Simulation summary

We ran PBEsol ΔSCF on r2SCAN geometries on the Be-H pair (Be_B–Hᵢ) in h-boron nitride (P6₃/mmc) (at the measured lattice, charge 0, atom: N with 1 H at 1.03 Å, 2 B at 1.48 Å and 1 Be at 1.65 Å, 1.0 Å from the defect) (remark: such values missed their lab check) and found that its binding-energy shift of the N 1s photoemission peak from its position in the defect-free material is 1.18 eV.

We ran r2SCAN ΔSCF on Ta on the Si site (Ta_Si) in β-silicon nitride (charge -1, atom: N with 2 Si at 1.68 to 1.70 Å and 1 Ta at 1.99 Å, 2.0 Å from the defect) (remark: such values missed their lab check; the ground state's spin is unsure) and found that its N 1s core-level shift relative to the same site in the perfect crystal is -1.11 eV, its N 1s core-level binding energy shift relative to the average over N sites in the perfect crystal is -1.41 eV, its initial-state component of the nitrogen 1s XPS chemical shift, referenced to the same crystallographic site in the defect-free host is -0.79 eV and its final-state contribution to the N 1s core-level shift relative to the same site in the perfect crystal is -0.32 eV.

When an N atom (in C6H19AlN3; bonded to 2 C and Al) of reacted Al(NMe2)3 (turned into C6H19AlN3 (with H from the slab, on O)) on Si(100)-(2×1), with one OH and one H on each dimer, and every OH on the same side of the row (coverage 0.85 per nm²) is calculated with HSE06 ΔSCF on r2SCAN+rVV10 geometries (remark: not checked against measurements; the surface is metastable, as it has a lower form; other products may be lower), the N 1s CLS (reference: N bonded to 2 C and Al in gas-phase Al(N(CH3)2)3) is -0.90 eV.

We ran HSE06 ΔSCF on r2SCAN+rVV10 geometries on an N atom (in H3N2; bonded to H and N, and to 2 In of the surface) of the adsorbed product of the step OH* + N2H4 → NHNH2* + H2O on OH-terminated bixbyite In₂O₃(111) with a bridging OH density of 3.4 nm⁻² (coverage 0.56 per nm²) (remark: not checked against measurements; the product may have lower forms) and found that its N 1s core-electron binding energy shift (ΔCEBE) relative to N bound to 2 H and N in an isolated N₂H₄ molecule is -2.64 eV.

When an N atom (in C8H24N4Ta; bonded to 2 C and Ta; N-C 1.45 to 1.46 Å, N-Ta 2.04 Å) of the adsorbed product of the step Ta(NMe2)5 → Ta(NMe2)4* + NMe2* on bare Ge(100) slab with p(2×2) dimer buckling (coverage 0.78 per nm²) is calculated with HSE06 ΔSCF on r2SCAN+rVV10 geometries (remark: not checked against measurements; the product may have lower forms), the core-level N 1s binding-energy shift relative to N bonded to 2 C and Ta in gaseous Ta(NMe2)5, a mean over 5 such atoms is 0.31 eV.

When an N atom (bonded to 2 C and Hf; one of 3 alike) of intact adsorbed Hf(NEtMe)4 on Al₂O₃ (amorphous, 7.2 surface OH per nm²) (coverage 0.45 per nm²) is calculated with r2SCAN ΔSCF on r2SCAN+rVV10 geometries (remark: not checked against measurements; one small patch, and a learned potential made the glass; the surface is metastable, as it has a lower form; at best metastable, as a reacted form is lower), the ΔBE(N 1s) relative to N bonded to 2 C and 1 Hf in Hf(NEtMe)4(g) is 0.14 eV, the nitrogen 1s chemical shift (initial-state part only) vs. N bonded to 2 C and Hf in gas-phase tetrakis(ethylmethylamino)hafnium is 0.72 eV and the N 1s core-level shift (final-state part only) vs. N bonded to 2 C and Hf in gas-phase tetrakis(ethylmethylamino)hafnium is -0.58 eV.

When an N atom (bonded to 2 C and Hf) of intact adsorbed Hf(NEtMe)4 on TaN(100) (cubic, clean, distorted) (coverage 0.65 per nm²) is calculated with PBEsol ΔSCF on r2SCAN+rVV10 geometries (remark: not checked against measurements; the thin slab distorts; the surface is metastable, as it has a lower form; the slab is probably too thin, so it may be 0.4 eV off; the hole is probably overscreened in this small cell; a charge-transfer final state, so the main line may lie higher), the core-level N 1s binding-energy shift (relative to N bonded to 2 C and Hf in gaseous Hf(NEtMe)4, after adding the adsorbate-free surface's work function) is -0.31 eV.

When an N atom (bonded to 3 Si at 1.72 to 1.79 Å; 3.2 Å from the defect's centre; 0.9 Å into the amorphous SiO2 from the interface) at an N vacancy with added Cl (charge +2; 1.9 Å into the amorphous SiO2 from the interface) in a stack of SiO₂ on the Si₃N₄ substrate is calculated with r2SCAN ΔSCF on HSE06 geometries (remark: atoms' shifts narrowly missed their lab check; one small model of the interface; atoms move off their sites; includes this model's interface dipole), the N 1s core-electron binding energy shift (ΔCEBE), zeroed at the interior average of the amorphous Si₃N₄ film without the defect is 2.35 eV.